## NbTi (P4/mmm, no. 123), (1 1 0) facet, 7.2 Å thick film
SOGGA results
DOS within ~0.2 eV of E<sub>F</sub>: 1.722 states/eV per atom

## Al<sub>4</sub>PtIr<sub>3</sub> (P4/mmm, no. 123), neutral V<sub>Ir</sub> defect (next to 8 Al, 5 Ir and 1 Pt), 32-site supercell
r2SCAN meta-GGA results
DOS within ~0.4 eV of E<sub>F</sub>: 0.232 states/eV per atom

## BiMnSe<sub>2</sub>I (C2/m, no. 12), Hf<sub>Bi</sub> defect, 1 in every 6 substituted
r2SCAN meta-GGA results
remark: not the ground state
total spin magnetic moment of the cell: 29 Bohr magnetons
largest atomic spin magnetic moment: 4.601 Bohr magnetons

## Cu<sub>8</sub>AgPt<sub>3</sub> (Pmmm, no. 47), Pd<sub>Pt</sub> defect (next to 12 Cu), 1 in every 12 substituted
r2SCAN+rVV10 results
DOS within ~0.4 eV of E<sub>F</sub>: 0.406 states/eV per atom

## BaMnPF (P4/nmm), neutral Mn-on-P antisite, 32-atom cell
DFT (PBEsol) results
remark: doubtful
total spin magnetic moment of the cell: 9.762 Bohr magnetons

## InPdCa<sub>2</sub> (P4/mmm, no. 123), Hg<sub>In</sub> defect, 1 in every 8 substituted
r2SCAN+SOC results
remark: doubtful: it includes the strain energy of another functional's geometry
energy of substitution: -0.23 eV

## Ag<sub>2</sub>MgTeSe<sub>4</sub> (Imma, no. 74), (1 1 0) facet, 11.1 Å thick film
DFT (PBEsol) results
average distance from each atom to its closest neighbor: 2.680 Å
film thickness measured between the outermost atomic centers: 8.856 Å
minimum distance between any two atoms: 2.604 Å

## W<sub>4</sub>VSi<sub>3</sub> (I4/mcm, no. 140)
DFT (PBEsol) results
remark: without LO-TO splitting
highest phonon wavenumber at q = 0 (without LO–TO splitting): 517 1/cm

## InCoFeZr (F-43m, no. 216), Ta<sub>Zr</sub> defect, 12.5% Ta substitution
DFT-LDA results
remark: doubtful: the average over energy may be far from the value at the Fermi level itself, and can even change the other way
DOS within ~0.4 eV of E<sub>F</sub>: 0.741 states/eV per atom

## HgN2 (C2/m)
HSE03 results
m<sub>e</sub>*: 0.14 m0

## hollandite-type Cr<sub>4</sub>KO<sub>8</sub>, Fe<sub>Cr</sub> defect, 12.5% Fe substitution
r2SCAN+rVV10 results
DOS within ~0.4 eV of E<sub>F</sub>: 0.310 states/eV per atom
spin polarization near E<sub>F</sub>: 80.67 %
total spin magnetic moment of the cell: 20 Bohr magnetons
largest atomic spin magnetic moment: 3.267 Bohr magnetons

## Al5S6 (C2/m)
HSE03 results
calculated band gap: 0.00 eV

## SnNi<sub>2</sub>La<sub>2</sub> (P4/mbm, no. 127), (1 0 0) facet, 7.5 Å thick film
DFT (PBEsol) results
surface energy σ: 1.23 J/m²

## Al5PAsSb3 (R3m), (11-20) surface, 6.3 Å film
HSE12 results
calculated minimum direct energy gap: 0.872 eV

## In<sub>3</sub>Hg<sub>2</sub>Ag<sub>3</sub>Te<sub>2</sub>Se<sub>6</sub> (P1, no. 1)
r2SCAN meta-GGA results
average distance d<sub>avg</sub> from Se to the 4 nearest atoms: 2.657 Å

## RbCsAs<sub>3</sub> (Fmmm, no. 69), K<sub>Cs</sub> defect, 1 in every 6 substituted
PET-OMat-S (machine-learned potential) results
energy of substitution: 0.24 eV

## Ca2CdHgGe2 (P-4m2)
DFT (PBEsol) results
V/N: 23.1 A^3/atom

## Pd<sub>2</sub>Ge<sub>3</sub> (Pnma, no. 62)
PET-OMAD-S (machine-learned potential) results
V/N: 16.7 A^3/atom

## Al<sub>4</sub>GaAu<sub>3</sub>La<sub>2</sub> (C222, no. 21), Y<sub>La</sub> defect, 1 in every 6 substituted
HSE06 hybrid DFT results
DOS within ~0.4 eV of E<sub>F</sub>: 0.355 states/eV per atom

## V<sub>2</sub>RuBaO<sub>8</sub> (P-3m1, no. 164), (10-10) facet, 14.3 Å thick film
HISS results
net spin moment: 0.20 Bohr magnetons per atom

## Heusler NbCo2Al (Fm-3m), Ir substituting for Co, 1 in 16
DFT (PBEsol) results
energy of substitution: -0.24 eV

## Al3B5N5P3 (Cm), neutral B vacancy (site 1 of 5), 32-atom cell
r2SCAN+D3(BJ) results
remark: doubtful: the cell, or its vacuum, may be too small for this result
mean radial shift ⟨Δr⟩ of the defect's first neighbours (negative if inward): 0.672 Å
largest displacement of a host atom: 0.868 Å

## TaAu2Cu (P4/mmm), (110) surface, 8.2 Å film
MS1 results
DOS within ~0.2 eV of E<sub>F</sub>: 0.682 states/eV per atom

## AlIn<sub>2</sub>Sc<sub>3</sub>N<sub>6</sub> (Pm, no. 6), neutral V<sub>N</sub> defect (site 6 of 6), 48-site supercell
vdW-DF3-opt1 results
calculated widest gap in the density of states around E<sub>F</sub>: 0.362 eV
calculated highest occupied to lowest unoccupied eigenvalue gap: 0.000 eV